Computed values

With transition-state theory on RPBE//r2SCAN+rVV10, we obtain for the reaction SH* → S* + H* (decomposition of an adsorbed fragment; the group's H moves to a surface As atom that is three or more bonds from its site, and its S atom bonds to a surface In atom that is two bonds from its site) at two bonded surface atoms (In-SH and As-H) on otherwise clean InAs(110) (1.57 nm² cell) (remark: r2SCAN+rVV10 missed its lab check on barriers) a log10(k/s⁻¹) at 400 °C of 4.5, a log10(k/s⁻¹) at 550 °C of 5.8 and a log10(k/s⁻¹) at 700 °C of 6.6.
Calculations on the band of the umbrella of CH3 bonded to N (2 modes per cell) at the reacting site after the step SiMe3(NMe2) → SiMe3* + NMe2* on bare buckled-dimer Ge(100)-p(2×2) surface (1.3 nm² cell) with PBEsol (remark: not checked against measurements; the product may have lower forms; rough, from few k-points) yield an infrared intensity per cell, sum of the two in-plane polarizations of 37 km/mol.
Calculations on gaseous ZnCl(OMe) (name: chloro(methoxo)zinc) with G0W0@ωB97X-D3(BJ)//ωB97X-D3(BJ) (remark: not checked against measurements) yield an ionization energy of occupied level 8, counted from the highest, degenerate levels grouped of 18.3 eV, an ionization energy of occupied level 9, counted from the highest, degenerate levels grouped of 18.4 eV, an ionization energy of occupied level 10, counted from the highest, degenerate levels grouped of 22.2 eV, an ionization energy of occupied level 11, counted from the highest, degenerate levels grouped of 24.8 eV and an ionization energy of occupied level 12, counted from the highest, degenerate levels grouped of 30.2 eV.
Calculations on the reaction Pt(CH3)3(Cp)* → Pt(CH2)(CH3)2(Cp)* + H* on Si-terminated PtSi(011) (axes b < a < c) precovered with 2.5 H per nm² (1.58 nm² cell) with RPBE//rev-vdW-DF2 yield a difference in gas-referenced transition-state energy between the covered and clean surfaces (covered − clean) of -0.03 eV.
With rev-vdW-DF2//r2SCAN+rVV10, we obtain for the etch step *RuO2 + *F → RuO2F(g) (the Ru is an adatom, and takes F from the terrace) on Ru(10-10) with 9.8 F per nm² on its terrace (0.92 nm² cell) (remark: not checked against measurements; its electronic state is in doubt; r2SCAN+rVV10's magnetism here may be an artefact; the open-shell product is less sure) an energy change of reaction through to fully separated products of 4.03 eV, an E_des of the gaseous product of 4.02 eV and a desorption energy of the gaseous product relative to its most stable adsorbed state found of 4.43 eV.
With PBEsol, we obtain for B atoms randomly occupying interstitial sites in CuAl2 [I4/mcm] (6.2 per 100 lattice sites) (remark: the interstitials may not be on their most stable site) a mass density of 4.43 g/cm^3 and a (V − V_perfect)/V_perfect at equal number of lattice sites (uncertainty ≥ 0.5 pp) of 3.2 %.
With RPBE ΔSCF on r2SCAN+rVV10 geometries, we obtain for a surface Rh atom (bonded to 9 Rh, and to C of the adsorbate; level with the adsorbate-free surface's top heavy atom; one of 3 alike) beside intact adsorbed CH3 on adsorbate-free Rh (111) facet (coverage 1.01 per nm²) a Rh 3d5/2 core-level binding energy relative to EF (calibrated against one experimental peak) of 306.94 eV and an EB(Rh 3d5/2) − EB(substrate Rh 3d5/2) of -0.28 eV.
Calculations on the Ge–B complex (Ge_Si–B_Si) in 4H-SiC (4H polytype, charge 0, spin 1/2, on the hexagonal site of Si and the hexagonal site of Si, about C1 symmetry, nucleus: C with 4 Si at 1.88 to 1.89 Å, 2.96 Å from the atom with the most spin) with DD-PBE0 on HSE06 geometries yield an isotropic HFCC for ¹³C of 12.0 MHz, a ¹³C anisotropic hyperfine parameter b (A∥ = a + 2b) of 4.86 MHz and a net spin within the atom's Voronoi cell of 0.043 electrons.
With binary-encounter-Bethe (BEB) theory on Hartree-Fock orbitals with an ωB97M-V threshold, we obtain for gaseous Sn(SH)2 (name: bis(sulfanyl)tin) (remark: this method missed its lab check) a maximum total electron-impact ionization cross section of 12.4 Å².
Calculations on C_i near the SiO2/4H-SiC(0001) and (000-1) interfaces (structure model 3) (0.6 Å into the amorphous SiO2 from interface 2, the C face, (000-1), of 4H-SiC against SiO2, bonded to 1 C + 1 O at charge +2, bonded to 1 C + 1 H + 2 Si at charge -2) with HSE06 (remark: one site in one model) yield a net spin magnetic moment in charge state +2 of 0.00 μ_B, a nearest-neighbour distance of the C atom (C–O), q = +2 of 1.145 angstrom and a partial charge of the carbon atom from intrinsic atomic orbitals, charge state +2 of 0.53 e.
Calculations on a Cl dopant on a Te site (Cl_Te) in Mg3CdTe4 [P-43m] (an ordered alloy, in the growth that favours it most, with chemical potentials relative to the elements of -2.83 eV for Cl and -1.03 eV for Te) with r2SCAN+rVV10 with HSE06 band edges (remark: not checked against measurements) yield a defect formation energy of the +1 charge state for EF at the valence band edge of -0.46 eV and a defect formation energy of the -1 charge state for EF at the valence band edge of 4.16 eV.
With r2SCAN, we obtain for a Ga atom (bonded to 4 O; 3.59 Å from the defect) at interstitial H (charge -1; as a hydroxyl; nearest metals Ga at 2.5 Å, In at 2.5 Å, In at 2.9 Å, In at 2.9 Å and Ga at 2.9 Å) in amorphous In-Ga oxide (In:Ga = 2:1) (remark: not checked against measurements; a learned potential made the glass; metals trap two of the electrons, and in HSE06 such forms are almost never as stable as charge +1; includes a lasting rearrangement of the glass; without the cell's charged background, about 0.2 eV higher per unit of positive charge; with the core hole its sign may differ) a ΔEB(Ga 1s, initial state) with respect to the pristine-film Ga average of 0.14 eV and an initial-state Ga 1s core-level binding energy shift relative to the same atom in the defect-free structure of 0.14 eV.
With B2GP-PLYP-D3(BJ)//ωB97X-D3(BJ), we obtain for the gas-phase dissociative electron attachment e⁻ + SeCl(OtBu) → Se(OtBu) + Cl⁻ (remark: not checked against measurements) a 0 K thermochemical threshold energy of -0.95 eV.
Calculations on the net reaction W(CH3)6(gas) + 3 HCHO(gas) → W(solid) + 3 CO(gas) + 6 CH4(gas) with CCSD(T) with measured sublimation enthalpies yield a ΔHr at 298 K of -7.44 eV.
Calculations on the band of the O-H stretch of hydrogen-bonded OH bonded to Si (one mode per cell) at the reacting site before the step O-HfCl3* + tBuOH → O-HfCl2(OtBu)* + HCl (earlier: HfCl4 binds at O-H and loses Cl as HCl) on α-cristobalite SiO2(101) with 4.9 single silanols per nm² (1.6 nm² cell) with PBEsol (remark: not checked against measurements; rough, from few k-points) yield an infrared intensity per cell, sum of the two in-plane polarizations of 770 km/mol.
With DD-PBE0 on HSE06 geometries, we obtain for the Ta–Sc complex (Ta_Hf–Sc_Hf) in o-HfO2 [Pca21] (charge -1, spin 1/2, about C1 symmetry, nucleus: Hf with 7 O at 2.01 to 2.25 Å, 3.9 Å from the atom with the most spin) (remark: the electron may be partly the host's own) a net spin within the atom's Voronoi cell of 0.006 electrons.